Calculated properties

rhombohedral TlFeF6 (R-3) by r2SCAN+U => energy relative to the most stable decomposition products 25 meV/atom
monoclinic LaCu3Ga4O12 (C2/m) by r2SCAN meta-GGA => energy relative to the most stable decomposition products 48 meV/atom
PtSnBr6 (R3) by rev-vdW-DF2 => energy relative to the most stable decomposition products 18 meV/atom
triclinic S2OCl6 (P1) by r2SCAN+D4 => energy relative to the most stable decomposition products 43 meV/atom
tetragonal NaV2F6 (P4_2nm) by r2SCAN+U => energy relative to the most stable decomposition products -4 meV/atom
rhombohedral Fe3VO6 (R3) by r2SCAN+U => energy relative to the most stable decomposition products 8 meV/atom
tetragonal FeClF2 (I4_1/amd) by r2SCAN+U => energy relative to the most stable decomposition products 27 meV/atom
KSbSeS (P1) by r2SCAN+rVV10 => energy relative to the most stable decomposition products 11 meV/atom
Mg8O7(OH)2 (P-1) by r2SCAN+rVV10 => energy relative to the most stable decomposition products 43 meV/atom
Li4CoO3(O2) (C2/m) by r2SCAN+U => energy relative to the most stable decomposition products 42 meV/atom
Heusler Co2MnSi (Fm-3m) by DFT (PBE) => energy relative to the most stable decomposition products -64 meV/atom, cohesive energy 5.06 eV per atom, density of states at the Fermi energy 0.32 per eV per atom
rhombohedral Cs3LaF6 (R-3) by r2SCAN meta-GGA => energy relative to the most stable decomposition products 35 meV/atom
KFeP (P4/nmm) by r2SCAN meta-GGA => energy relative to the most stable decomposition products -34 meV/atom, density of states at the Fermi energy 0.54 per eV per atom
orthorhombic FeOsO4 (Pnc2) by r2SCAN+U => energy relative to the most stable decomposition products 10 meV/atom
monoclinic cobalt hydroxyphosphate (Cc) by r2SCAN meta-GGA => energy relative to the most stable decomposition products 56 meV/atom
rhombohedral Si(NH3)H4 (R3m) by r2SCAN+D4 => energy relative to the most stable decomposition products 120 meV/atom